Relaxed structures from a DFT study of Re on Si's site at the Lomer edge dislocation in Si (Fd-3m)

They can include metastable forms and reference structures, such as a clean host or a free molecule. Learned potentials proposed many of the starting structures, and made any amorphous part.

The defect in the dipole's cell (ReSi559, charge +1), relaxed in r2SCAN:
560
Lattice="19.118 -19.3038 -1.9265 19.1181 19.3038 1.9234 0 0 15.3992" pbc="T T T"
Si 19.17 -17.25 -0.004
Si 21.187 -15.868 -0.004
Si 17.352 -15.848 -0.005
Si 15.867 -11.685 -0.008
Si 19.603 -11.745 -0.006
Si 23.451 -11.74 -0.004
Si 12.076 -11.595 -0.029
Si 21.531 -10.353 -0.005
Si 25.437 -10.381 -0.004
Si 14.008 -10.319 -0.017
Si 17.759 -10.321 -0.006
Si 10.204 -10.249 0.013
Si 8.266 -6.455 0
Si 12.112 -6.455 -0.003
Si 15.82 -6.303 -0.005
Si 19.535 -6.187 -0.003
Si 23.398 -6.175 -0.002
Si 27.352 -6.057 0
Si 31.276 -6.059 -0.001
Si 10.191 -5.222 -0.001
Si 6.484 -5.004 0
Si 13.9 -5.005 -0.004
Si 17.583 -4.809 -0.005
Si 21.406 -4.801 -0.005
Si 25.296 -4.756 -0.001
Si 33.328 -4.75 -0.001
Si 29.319 -4.603 0.001
Si 9.001 -1.226 -0.002
Si 11.385 -1.227 -0.002
Si 5.396 -0.752 -0.002
Si 1.516 -0.699 -0.003
Si 14.998 -0.748 -0.006
Si 18.897 -0.686 -0.012
Si 35.87 -0.665 -0.007
Si 22.809 -0.611 -0.032
Si 31.925 -0.551 -0.009
Si 26.701 -0.683 0.075
Si 18.825 -18.591 1.923
Si 17.554 -14.491 1.92
Si 21.374 -14.498 1.921
Si 19.506 -13.111 1.921
Si 23.378 -13.14 1.921
Si 15.801 -12.995 1.92
Si 10.198 -8.979 1.936
Si 14.028 -9.023 1.911
Si 17.77 -8.982 1.92
Si 21.539 -8.963 1.921
Si 25.441 -8.948 1.923
Si 29.311 -8.945 1.923
Si 8.257 -7.727 1.927
Si 12.132 -7.72 1.928
Si 15.877 -7.628 1.916
Si 19.62 -7.561 1.92
Si 23.461 -7.581 1.921
Si 27.373 -7.504 1.923
Si 10.191 -3.976 1.923
Si 6.58 -3.701 1.923
Si 13.807 -3.699 1.918
Si 17.4 -3.446 1.917
Si 21.248 -3.413 1.91
Si 25.179 -3.373 1.936
Si 33.449 -3.346 1.921
Si 29.332 -3.168 1.946
Si 8.504 -2.459 1.923
Si 11.882 -2.461 1.923
Si 4.975 -2.083 1.924
Si 15.417 -2.081 1.919
Si 19.224 -2.04 1.913
Si 23.105 -1.998 1.9
Si 35.547 -2.018 1.92
Si 31.55 -1.904 1.923
Si 7.928 1.902 1.923
Si 12.456 1.899 1.922
Si 3.918 2.026 1.923
Si 16.47 2.023 1.92
Si 20.336 2.048 1.912
Si 24.117 2.058 1.88
Si 34.485 2.092 1.918
Si 27.602 2.442 1.922
Si 30.962 2.472 1.91
Si 10.191 3.111 1.923
Si 6.027 3.345 1.923
Si 14.359 3.341 1.923
Si 18.321 3.434 1.919
Si 22.154 3.456 1.902
Si 25.696 3.705 1.937
Si 32.884 3.716 1.914
Si 29.268 3.983 1.91
Si 8.25 7.474 1.923
Si 12.133 7.473 1.923
Si 16.045 7.563 1.924
Si 19.884 7.561 1.924
Si 23.604 7.641 1.932
Si 10.192 8.912 1.923
Si 14.062 8.922 1.924
Si 17.96 8.954 1.926
Si 21.717 9 1.931
Si 25.442 9.04 1.933
Si 23.674 13.012 1.925
Si 16.106 13.132 1.925
Si 19.969 13.117 1.925
Si 18.101 14.501 1.924
Si 21.917 14.502 1.924
Si 27.113 -1.986 1.972
Si 27.384 7.814 1.965
Si 19.178 -17.249 3.848
Si 21.193 -15.866 3.847
Si 17.363 -15.845 3.847
Si 15.876 -11.682 3.847
Si 19.608 -11.745 3.846
Si 23.453 -11.74 3.847
Si 12.107 -11.562 3.847
Si 21.534 -10.354 3.846
Si 25.439 -10.382 3.847
Si 10.19 -10.276 3.848
Si 14.032 -10.294 3.848
Si 17.767 -10.317 3.848
Si 8.267 -6.45 3.848
Si 12.122 -6.442 3.846
Si 15.816 -6.31 3.844
Si 19.535 -6.186 3.843
Si 10.194 -5.219 3.848
Si 6.484 -4.999 3.849
Si 13.908 -4.995 3.845
Si 17.58 -4.812 3.843
Si 21.406 -4.796 3.839
Si 33.328 -4.748 3.847
Si 9 -1.228 3.848
Si 11.383 -1.23 3.849
Si 5.4 -0.752 3.849
Si 14.985 -0.754 3.846
Si 1.524 -0.701 3.849
Si 18.864 -0.705 3.844
Si 22.746 -0.67 3.841
Si 35.884 -0.667 3.846
Si 31.942 -0.552 3.847
Si 7.535 0.555 3.849
Si 12.851 0.552 3.848
Si 3.586 0.675 3.849
Si 16.804 0.673 3.847
Si 20.687 0.711 3.843
Si 24.558 0.762 3.84
Si 34.071 0.762 3.846
Si 28.109 1.224 3.85
Si 30.486 1.241 3.844
Si 10.192 4.569 3.848
Si 6.156 4.74 3.848
Si 14.228 4.736 3.848
Si 18.127 4.799 3.846
Si 21.942 4.798 3.838
Si 25.608 5.023 3.847
Si 32.993 5.018 3.841
Si 29.29 5.224 3.842
Si 8.224 6.028 3.848
Si 12.16 6.026 3.848
Si 16.124 6.159 3.848
Si 19.995 6.189 3.847
Si 23.684 6.314 3.849
Si 27.387 6.485 3.85
Si 31.207 6.466 3.843
Si 14.061 10.355 3.849
Si 16.035 11.728 3.85
Si 18.277 15.875 3.847
Si 22.107 15.861 3.847
Si 20.29 17.262 3.846
Si 23.39 -6.184 3.85
Si 27.351 -6.063 3.851
Si 31.281 -6.068 3.855
Si 25.287 -4.771 3.854
Si 29.326 -4.618 3.86
Si 26.674 -0.582 3.85
Si 17.956 10.345 3.851
Si 21.718 10.334 3.854
Si 25.444 10.319 3.856
Si 23.602 11.705 3.853
Si 12.133 11.799 3.85
Si 19.871 11.751 3.852
Si 18.825 -18.591 5.773
Si 17.555 -14.491 5.774
Si 21.374 -14.498 5.773
Si 19.507 -13.111 5.773
Si 23.378 -13.141 5.773
Si 15.801 -12.995 5.774
Si 10.2 -8.976 5.758
Si 14.03 -9.02 5.782
Si 17.773 -8.977 5.773
Si 21.535 -8.966 5.773
Si 25.44 -8.95 5.773
Si 29.313 -8.949 5.772
Si 8.258 -7.726 5.771
Si 12.134 -7.718 5.766
Si 15.879 -7.624 5.777
Si 19.624 -7.553 5.773
Si 23.456 -7.587 5.773
Si 27.373 -7.51 5.773
Si 10.19 -3.977 5.774
Si 6.58 -3.702 5.775
Si 13.803 -3.703 5.774
Si 17.389 -3.453 5.769
Si 21.226 -3.432 5.771
Si 25.167 -3.365 5.772
Si 33.452 -3.348 5.772
Si 29.314 -3.143 5.772
Si 8.503 -2.46 5.774
Si 11.88 -2.461 5.774
Si 4.976 -2.083 5.775
Si 15.411 -2.082 5.774
Si 19.212 -2.047 5.772
Si 23.077 -2.02 5.772
Si 35.551 -2.02 5.772
Si 27.065 -1.922 5.772
Si 31.554 -1.905 5.772
Si 7.93 1.902 5.774
Si 12.454 1.899 5.774
Si 3.922 2.026 5.774
Si 16.464 2.021 5.774
Si 20.327 2.045 5.773
Si 24.125 2.081 5.773
Si 34.497 2.095 5.771
Si 27.609 2.458 5.771
Si 30.984 2.472 5.772
Si 10.191 3.111 5.774
Si 6.03 3.345 5.773
Si 14.356 3.341 5.775
Si 18.315 3.433 5.775
Si 22.146 3.454 5.776
Si 25.705 3.728 5.774
Si 32.9 3.722 5.771
Si 29.29 3.982 5.772
Si 8.251 7.473 5.774
Si 12.134 7.471 5.773
Si 16.047 7.559 5.773
Si 19.887 7.555 5.775
Si 23.61 7.625 5.774
Si 27.374 7.758 5.771
Si 10.193 8.909 5.773
Si 14.065 8.918 5.772
Si 17.962 8.951 5.774
Si 21.724 8.991 5.775
Si 25.451 9.023 5.773
Si 23.671 13.021 5.773
Si 16.105 13.134 5.773
Si 19.967 13.122 5.773
Si 18.099 14.505 5.773
Si 21.913 14.508 5.773
Si 19.17 -17.25 7.699
Si 21.188 -15.868 7.698
Si 17.353 -15.848 7.698
Si 15.868 -11.683 7.701
Si 19.602 -11.746 7.7
Si 23.451 -11.74 7.698
Si 12.077 -11.593 7.722
Si 21.53 -10.355 7.699
Si 25.437 -10.382 7.698
Si 14.009 -10.317 7.711
Si 17.76 -10.319 7.698
Si 10.205 -10.247 7.681
Si 8.267 -6.454 7.697
Si 12.113 -6.455 7.698
Si 15.821 -6.301 7.699
Si 19.536 -6.183 7.701
Si 23.391 -6.183 7.694
Si 27.351 -6.062 7.693
Si 31.282 -6.068 7.689
Si 10.192 -5.221 7.699
Si 6.484 -5.003 7.699
Si 13.901 -5.003 7.7
Si 17.584 -4.805 7.701
Si 21.408 -4.793 7.706
Si 25.287 -4.769 7.691
Si 33.329 -4.748 7.696
Si 29.327 -4.618 7.684
Si 9 -1.228 7.699
Si 11.383 -1.23 7.7
Si 5.4 -0.753 7.7
Si 14.985 -0.753 7.699
Si 1.524 -0.701 7.7
Si 18.863 -0.706 7.7
Si 22.747 -0.67 7.704
Si 35.884 -0.667 7.697
Si 26.675 -0.582 7.694
Si 31.942 -0.552 7.697
Si 7.535 0.555 7.699
Si 12.851 0.553 7.7
Si 3.586 0.675 7.699
Si 16.805 0.674 7.702
Si 20.688 0.711 7.705
Si 24.559 0.762 7.707
Si 34.071 0.762 7.696
Si 28.109 1.224 7.693
Si 30.487 1.241 7.7
Si 10.192 4.569 7.699
Si 6.156 4.74 7.699
Si 14.228 4.736 7.7
Si 18.127 4.8 7.703
Si 21.942 4.797 7.713
Si 25.608 5.023 7.699
Si 32.993 5.018 7.7
Si 29.29 5.225 7.701
Si 8.224 6.028 7.699
Si 12.16 6.026 7.699
Si 16.124 6.159 7.7
Si 19.995 6.189 7.703
Si 23.684 6.314 7.7
Si 27.386 6.485 7.692
Si 31.207 6.466 7.699
Si 14.066 10.348 7.698
Si 17.956 10.346 7.698
Si 21.718 10.335 7.694
Si 25.444 10.32 7.689
Si 16.035 11.729 7.698
Si 23.602 11.706 7.694
Si 12.14 11.787 7.698
Si 19.871 11.752 7.696
Si 18.28 15.874 7.699
Si 22.109 15.86 7.699
Si 20.292 17.261 7.698
Si 18.812 -18.594 9.623
Si 17.533 -14.493 9.625
Si 21.363 -14.498 9.623
Si 19.493 -13.115 9.625
Si 23.371 -13.142 9.623
Si 15.78 -12.998 9.626
Si 10.188 -8.992 9.622
Si 14.032 -9.013 9.624
Si 17.772 -8.979 9.622
Si 21.539 -8.961 9.622
Si 25.441 -8.947 9.622
Si 29.311 -8.944 9.621
Si 8.256 -7.727 9.623
Si 12.124 -7.729 9.624
Si 15.881 -7.621 9.623
Si 19.621 -7.558 9.623
Si 23.462 -7.58 9.623
Si 27.374 -7.503 9.621
Si 10.191 -3.978 9.624
Si 6.58 -3.703 9.625
Si 13.805 -3.702 9.624
Si 17.4 -3.444 9.626
Si 21.247 -3.411 9.635
Si 25.18 -3.372 9.608
Si 33.45 -3.347 9.623
Si 29.333 -3.168 9.598
Si 8.504 -2.461 9.624
Si 11.881 -2.462 9.625
Si 4.976 -2.084 9.625
Si 15.415 -2.082 9.626
Si 19.225 -2.037 9.634
Si 23.106 -1.995 9.647
Si 27.115 -1.986 9.572
Si 35.548 -2.02 9.623
Si 31.55 -1.905 9.62
Si 7.928 1.902 9.625
Si 12.457 1.899 9.626
Si 3.918 2.026 9.625
Si 16.47 2.023 9.628
Si 20.336 2.048 9.634
Si 34.485 2.092 9.623
Si 27.603 2.442 9.62
Si 30.963 2.473 9.632
Si 10.191 3.11 9.625
Si 6.027 3.344 9.624
Si 14.359 3.341 9.627
Si 18.321 3.434 9.631
Si 22.154 3.455 9.65
Si 25.696 3.705 9.61
Si 32.886 3.717 9.627
Si 29.268 3.983 9.633
Si 8.249 7.473 9.624
Si 12.134 7.471 9.625
Si 16.047 7.561 9.625
Si 19.885 7.561 9.625
Si 23.604 7.641 9.614
Si 27.387 7.817 9.574
Si 10.193 8.909 9.625
Si 14.064 8.918 9.625
Si 17.961 8.954 9.622
Si 21.718 9.001 9.618
Si 25.443 9.041 9.612
Si 23.674 13.013 9.622
Si 16.106 13.133 9.623
Si 19.969 13.118 9.623
Si 18.101 14.503 9.624
Si 21.917 14.503 9.623
Si 24.118 2.057 9.667
Si 25.621 5.131 11.443
Si 19.118 -17.243 11.547
Si 21.158 -15.868 11.546
Si 17.28 -15.847 11.546
Si 15.871 -11.68 11.546
Si 19.604 -11.744 11.547
Si 23.452 -11.739 11.547
Si 12.091 -11.574 11.546
Si 21.532 -10.352 11.547
Si 25.437 -10.38 11.547
Si 10.183 -10.274 11.547
Si 14.02 -10.304 11.547
Si 17.763 -10.318 11.546
Si 8.266 -6.455 11.548
Si 12.113 -6.454 11.547
Si 15.819 -6.303 11.546
Si 19.535 -6.186 11.546
Si 23.398 -6.174 11.546
Si 27.352 -6.057 11.545
Si 31.276 -6.059 11.545
Si 10.191 -5.222 11.549
Si 6.483 -5.004 11.55
Si 13.9 -5.004 11.548
Si 17.583 -4.809 11.548
Si 21.406 -4.8 11.55
Si 25.297 -4.756 11.545
Si 33.329 -4.75 11.546
Si 29.319 -4.602 11.544
Si 9.001 -1.227 11.549
Si 26.704 -0.683 11.469
Si 35.871 -0.665 11.55
Si 7.532 0.554 11.549
Si 3.58 0.674 11.549
Si 34.048 0.755 11.545
Si 28.101 1.148 11.502
Si 10.191 4.57 11.549
Si 6.151 4.74 11.549
Si 8.221 6.028 11.55
Si 23.652 6.336 11.541
Si 27.402 6.565 11.49
Si 17.955 10.346 11.548
Si 21.719 10.332 11.547
Si 25.447 10.314 11.544
Si 14.061 10.355 11.548
Si 16.035 11.729 11.547
Si 19.872 11.75 11.548
Si 23.604 11.7 11.547
Si 12.133 11.799 11.547
Si 18.278 15.874 11.55
Si 22.108 15.858 11.549
Si 20.291 17.26 11.549
Si 11.385 -1.228 11.55
Si 5.396 -0.753 11.55
Si 1.516 -0.701 11.551
Si 14.997 -0.749 11.55
Si 18.897 -0.685 11.558
Si 22.809 -0.61 11.58
Si 31.926 -0.552 11.553
Si 12.858 0.552 11.55
Si 16.823 0.675 11.553
Si 20.729 0.731 11.571
Si 24.709 0.757 11.61
Si 30.452 1.232 11.552
Si 14.231 4.738 11.551
Si 18.134 4.807 11.555
Si 21.937 4.795 11.588
Si 32.965 5.017 11.553
Si 29.2 5.169 11.598
Si 12.161 6.025 11.55
Si 16.127 6.16 11.55
Si 20.002 6.195 11.55
Si 31.142 6.413 11.576
Si 18.811 -18.593 13.471
Si 17.533 -14.493 13.468
Si 21.363 -14.499 13.47
Si 19.493 -13.115 13.469
Si 23.371 -13.141 13.47
Si 15.779 -13 13.466
Si 10.187 -8.992 13.472
Si 14.032 -9.014 13.469
Si 17.773 -8.979 13.47
Si 21.541 -8.959 13.471
Si 25.442 -8.946 13.472
Si 29.311 -8.943 13.472
Si 8.256 -7.728 13.474
Si 12.123 -7.729 13.471
Si 15.881 -7.621 13.471
Si 19.623 -7.558 13.471
Si 23.464 -7.577 13.471
Si 27.374 -7.501 13.472
Si 10.19 -3.978 13.474
Si 6.58 -3.704 13.474
Si 13.805 -3.703 13.472
Si 17.4 -3.447 13.471
Si 21.245 -3.422 13.472
Si 25.185 -3.359 13.472
Si 33.45 -3.352 13.472
Si 29.316 -3.147 13.472
Si 8.504 -2.461 13.474
Si 11.881 -2.463 13.474
Si 4.975 -2.086 13.474
Si 15.416 -2.085 13.473
Si 19.225 -2.046 13.473
Si 23.097 -2.014 13.473
Si 35.548 -2.025 13.471
Si 27.097 -1.935 13.472
Si 31.548 -1.914 13.472
Si 7.923 1.903 13.473
Si 12.468 1.902 13.473
Si 3.897 2.028 13.473
Si 16.508 2.035 13.473
Si 27.065 1.956 13.47
Si 20.463 2.116 13.474
Si 34.369 2.108 13.47
Re 24.595 2.194 13.471
Si 30.712 2.541 13.47
Si 10.193 3.112 13.473
Si 6.016 3.345 13.473
Si 14.377 3.341 13.474
Si 18.376 3.439 13.475
Si 22.398 3.427 13.476
Si 32.724 3.721 13.469
Si 28.758 3.837 13.47
Si 25.927 4.075 13.471
Si 8.249 7.475 13.473
Si 12.132 7.474 13.473
Si 16.045 7.563 13.474
Si 19.88 7.563 13.474
Si 23.607 7.639 13.473
Si 27.365 7.768 13.469
Si 10.192 8.912 13.473
Si 14.062 8.922 13.473
Si 17.959 8.956 13.474
Si 21.718 8.997 13.474
Si 25.448 9.034 13.472
Si 23.674 13.011 13.473
Si 16.106 13.132 13.473
Si 19.969 13.117 13.473
Si 18.101 14.5 13.473
Si 21.917 14.501 13.473
Si 24.705 0.76 15.334
Si 29.199 5.166 15.343
Si 7.532 0.555 15.398
Si 12.858 0.552 15.397
Si 3.579 0.674 15.398
Si 16.823 0.675 15.394
Si 20.729 0.729 15.377
Si 34.047 0.756 15.396
Si 28.1 1.148 15.439
Si 30.451 1.233 15.39
Si 10.191 4.57 15.398
Si 6.151 4.74 15.397
Si 14.231 4.738 15.397
Si 18.132 4.807 15.394
Si 21.936 4.795 15.361
Si 32.964 5.016 15.386
Si 8.221 6.028 15.397
Si 12.16 6.026 15.397
Si 16.126 6.161 15.399
Si 20.001 6.195 15.399
Si 23.651 6.337 15.406
Si 31.141 6.412 15.364
Si 27.401 6.562 15.447
Si 17.955 10.346 15.399
Si 21.719 10.331 15.401
Si 25.446 10.313 15.399
Si 14.06 10.356 15.398
Si 16.035 11.729 15.399
Si 19.872 11.749 15.399
Si 23.604 11.7 15.399
Si 12.133 11.801 15.398
Si 18.279 15.871 15.398
Si 22.108 15.857 15.398
Si 20.291 17.257 15.397
Si 25.619 5.128 15.501
